First-principles data

vdW-DF2 predicts that TiCo7 in Fm-3m (-2.25% biaxial strain in the (001) plane) has a magnetic moment of 0.87 μB per atom.
HISS+SOC predicts that orthorhombic SrPdS₂O in Cmcm (on the lattice of SrNiS2O) (remark: doubtful: it relaxed to a cell whose proportions differ from the given one's by over 8%) has a computed minimum direct band gap of 0.956 eV.